barium zincate (P4/nmm) was studied in DFT (LDA), where its median energy of the optical transitions equals 7.524 eV.
Within DFT-PBEsol, silver tetracyanoborate (P-43m) (ε$_{biax}$ = -1.6% in the (001) plane) is found to have a median energy of the optical transitions of 7.557 eV, an energy relative to the unstrained cell of 0.472 meV/atom and a mean in-plane stress, positive in tension of -0.217 GPa.
Within DFT-PBEsol, chalcopyrite CuAlS2 (I-42d) (+2% biaxial strain in the (110) plane, other dimensions held) is found to have a median energy of the optical transitions of 5.848 eV, an energy relative to the unstrained cell of 8.840 meV/atom and a mean in-plane stress, positive in tension of 3.892 GPa.
lithium aluminum selenide (Aem2) was studied in SCAN, where its median energy of the optical transitions equals 6.608 eV and its energy relative to the I-42d order equals 52.69 meV/atom.
Within DFT (r2SCAN), SrGeP2O8 (C2/m) (-2.4% biaxial strain in the (001) plane) is found to have a median energy of the optical transitions of 13.30 eV, an energy relative to the unstrained cell of 12.27 meV/atom and a mean in-plane stress, positive in tension of -6.432 GPa.
Mg$_{2}$In$_{2}$O$_{5}$ (P6$_{3}$/mmc) was studied in TASK, where its median energy of the optical transitions equals 10.67 eV.
Sr$_{2}$Al$_{2}$O$_{5}$ (P4/mmm) was studied in DFT (r2SCAN), where its median energy of the optical transitions equals 11.02 eV.
Within DFT-PBEsol, Mg$_{2}$PN$_{3}$ (Cmc2$_{1}$) is found to have a median energy of the optical transitions of 8.795 eV.